Calculated properties

Q: What does HSE06 give for trigonal CaTa3ON5 [P3_2]?
A: The net magnetic moment is 0.00 μB per atom.